At the optB88-vdW//rev-vdW-DF2 level, Al(Me-amd)(CH3)2* → Al(Me-amd)(CH3)* + CH3* on the Al/Ru-terminated RuAl(110) surface (Me-amd: N,N'-dimethylacetamidinate) (remark: the same calculation in rev-vdW-DF2 missed its lab check) shows an activation energy (Ea) relative to the adsorbed reactant state of 0.19 eV and a TS energy vs. gas-phase reactant of -1.86 eV.

At the optB88-vdW//rev-vdW-DF2 level, the elementary step CH3CH2OH* → CH2CH2OH* + H* on F-covered Rh(111) with 9.9 preadsorbed F atoms per nm² (A = 1.01 nm²) (remark: the same calculation in rev-vdW-DF2 missed its lab check on clean surfaces' barriers) shows an activation energy (Ea) relative to the adsorbed reactant state of 0.96 eV, a reverse barrier referenced to the products adsorbed separately of 0.32 eV and a transition-state destabilization relative to the clean surface, both energies referenced to the gas (positive = less stable) of -0.74 eV.

At the r2SCAN+rVV10//rev-vdW-DF2 level, the reaction CH3CH2I* → CH2CH2I* + H* on Ru(0001) precovered with 4.9 C2H5 per nm² (1.02 nm² cell) (remark: the same calculation in rev-vdW-DF2 missed its lab check on clean surfaces' barriers; the layer has a lower arrangement that the search missed; the barrier may be too high, as the path starts above the reactants' lowest state; the search may have missed a lower arrangement of the layer) shows an activation energy (Ea) relative to the adsorbed reactant state of 1.13 eV.

According to RPBE//rev-vdW-DF2, the reaction Cu(vtms)* → Cu* + vtms* on Al/Cu-terminated η2-CuAl(001) (axes b < c < a) (vtms: vinyltrimethylsilane, SiC5H12) (remark: DFT didn't follow the whole path) has an activation energy (Ea) relative to the adsorbed reactant state of 0.52 eV.

At the optB88-vdW//rev-vdW-DF2 level, the reaction Ni(iPr-dad)* → Ni* + iPr-dad* on Ni/Si-terminated NiSi(111) (iPr-dad: 1,4-diisopropyl-1,4-diazabutadiene) (remark: the same calculation in rev-vdW-DF2 missed its lab check; the saddle has no imaginary mode on a rigid slab) shows an activation energy (Ea) relative to the adsorbed reactant state of 0.90 eV.

According to RPBE//rev-vdW-DF2, the dissociation of adsorbed SiHCl3 into adsorbed SiHCl2 and Cl on Br-covered, Si-terminated tetragonal MoSi2(112) (6.5 Br nm⁻²) (A = 1.24 nm²) (remark: the surface itself rearranges; the layer rearranges into a lower form than its reference; the layer has a lower arrangement that the search missed; the barrier may be too high, as the path starts above the reactants' lowest state; counts from the reactant's rearranged layer; the top may be too high, as its layer is in a higher form than the reactant's; the reactant is unbound in this method, so this means little) has an activation energy (Ea) relative to the adsorbed reactant state of 3.62 eV.

According to RPBE//rev-vdW-DF2, the elementary step MoOF4* → MoOF3* + F* on H-covered Mo(110) with 10.7 preadsorbed H atoms per nm² (A = 1.12 nm²) (remark: the saddle is mainly another motion than the bond's breaking) has an activation energy (Ea) relative to the adsorbed reactant state of 0.32 eV, a TS energy vs. gas-phase reactant of -1.02 eV and a transition-state destabilization relative to the clean surface, both energies referenced to the gas (positive = less stable) of 0.62 eV.

At the optB88-vdW//rev-vdW-DF2 level, SiFI* → SiI* + F* on Co/Si-terminated CoSi2(110) (remark: the same calculation in rev-vdW-DF2 missed its lab check) shows an activation energy (Ea) relative to the adsorbed reactant state of 0.83 eV.

At the optB88-vdW//rev-vdW-DF2 level, the reaction SiH3N(CH3)2* → N(CH3)2* + SiH3* on Si-terminated C54-TiSi2(111) precovered with 10.3 Cl per nm² (1.36 nm² cell) (remark: the same calculation in rev-vdW-DF2 missed its lab check on clean surfaces' barriers; the surface itself rearranges; the layer rearranges into a lower form than its reference; it may split as it lands; the layer has a lower arrangement that the search missed; the barrier may be too high, as the path starts above the reactants' lowest state; counts from the reactant's rearranged layer; the top may be too high, as its layer is in a higher form than the reactant's; may include a further rebuilding of the surface; DFT didn't follow the whole path) shows an activation energy (Ea) relative to the adsorbed reactant state of 2.68 eV.

At the optB88-vdW//rev-vdW-DF2 level, H loss from adsorbed AlH(CH3)2 to give Al(CH3)2* and H* on the Al/Co termination of CoAl(110) after preadsorption of 3.3 CH2CHCH2/nm² (A = 0.91 nm²) (remark: the same calculation in rev-vdW-DF2 missed its lab check on clean surfaces' barriers) shows an activation energy (Ea) relative to the adsorbed reactant state of 0.19 eV, a reverse barrier referenced to the products adsorbed separately of 0.43 eV, a TS energy vs. gas-phase reactant of -2.14 eV and a transition-state destabilization relative to the clean surface, both energies referenced to the gas (positive = less stable) of 0.30 eV.

At the RPBE//rev-vdW-DF2 level, the reaction Me-amd* → CH3CNCH3* + CH3N* on Al-terminated NiAl(100) (Me-amd: N,N'-dimethylacetamidinate) shows an activation energy (Ea) relative to the adsorbed reactant state of 0.20 eV.

According to rev-vdW-DF2, the reaction SiH3Cl* → SiH3* + Cl* on Si-terminated TaSi2(10-12) precovered with 6.5 I per nm² (1.53 nm² cell) (remark: this method missed its lab check on clean surfaces' barriers; the surface itself rearranges; an adsorbed state may be short-lived; the barrier may be far too high, as the path may not begin at the reactant's lowest pose; the search may have missed a lower arrangement of the layer) has an activation energy (Ea) relative to the adsorbed reactant state of 1.74 eV.

At the RPBE//rev-vdW-DF2 level, the reaction IrCp(CO)2* → Ir(cyclo[CCHCHCHCH])(CO)2* + H* on Ir(111) (remark: an adsorbate's ring lies on the surface, and has nearly left its metal) shows an activation energy (Ea) relative to the adsorbed reactant state of 0.69 eV.

At the optB88-vdW//rev-vdW-DF2 level, the reaction HCl* → Cl* + H* on Al-terminated γ-TiAl(110) precovered with 11.0 Cl per nm² (A = 1.37 nm²) (remark: the same calculation in rev-vdW-DF2 missed its lab check on clean surfaces' barriers; the surface itself rearranges; the layer rearranges into a lower form than its reference; the layer has a lower arrangement that the search missed; counts from the reactant's rearranged layer; the top may be too high, as its layer is in a higher form than the reactant's; may include a further rebuilding of the surface; the layer is metastable) shows an activation energy (Ea) relative to the adsorbed reactant state of 2.40 eV.

At the optB88-vdW//rev-vdW-DF2 level, adsorbed Ti(CH3)Cl3 splitting into adsorbed TiCl3 and adsorbed CH3 on the Al-terminated (110) facet of Al3Ti, precovered with 5.7 C2H5 nm⁻² (A = 1.4 nm²) (remark: the same calculation in rev-vdW-DF2 missed its lab check on clean surfaces' barriers; an adsorbed state may be short-lived; the program warned about an electronic state; the layer rearranges into a higher form than its reference, and a lower one may exist; a lower path may have been missed; only an estimate, as no saddle converged) shows an activation energy (Ea) relative to the adsorbed reactant state of 1.98 eV.

At the RPBE//rev-vdW-DF2 level, Cu(hfac)(cod)* → Cu(cyclo[CH2CH2CHCHCH2CHCHCH])(hfac)* + H* on Al-terminated θ-CuAl2(001) at 3.8 CH3 per nm² precoverage (1.83 nm² cell, cod: 1,5-cyclooctadiene, hfac: hexafluoroacetylacetonate) (remark: the surface itself rearranges; a bond is so stretched that an adsorbate may be little more than its pieces; an adsorbed state may be short-lived; it may split as it lands; the search may have missed a lower arrangement of the layer) shows an activation energy (Ea) relative to the adsorbed reactant state of 1.75 eV.